First-principles data

Compound & Symmetry & Theory & Remark & ΔE_f [eV per atom] \\
\hline
Na2Mg3Te4 & P-43m & WC & - & -0.79 \\
Hg2AuBi & F-43m & PET-OMat-S (machine-learned potential) & - & 0.15 \\
ordered Hf0.5Zr0.5GeO4 & I-4 & DFT-PBE & doubtful: it includes the strain energy of another functional's geometry & -2.52 \\
ordered In0.6Al0.4As0.4Sb0.6 & R3m & MS2 & doubtful: it includes the strain energy of another functional's geometry & -0.16 \\
HfTiSi4 & F222 & optB88-vdW & doubtful: it includes the strain energy of another functional's geometry & -0.40 \\
LiIr2Tl & P6_3/mmc & DFT-PBEsol & - & 0.31 \\
K4PbCTe & R3m & WC & - & 0.03 \\
TiNbCo4Al2 & P4/mmm & PET-OMat-S (machine-learned potential) & - & -0.53 \\
Ge3As4 & P31c & DFT (LDA) & - & 0.14 \\
SnSi9 & R3m & AM05 & doubtful: it includes the strain energy of another functional's geometry & 0.07 \\
Hf3TiAl2C2 & P3m1 & PET-MAD-S 1.6 (machine-learned potential) & - & -0.79 \\
ordered Sn2.5Ge0.5C2 & R3m & r²SCAN+SOC & doubtful: it includes the strain energy of another functional's geometry & 0.74 \\
PbSiGe2 & R3m & PET-MAD-S 1.6 (machine-learned potential) & - & 0.22 \\
MgGaTe2I & P2/m & DFT-PBEsol & - & -0.37 \\
NaAgMnF6 & P4_2nm & PBE+U & - & -2.43 \\
NiAg7 & Cmmm & DFT-PBE & - & 0.10 \\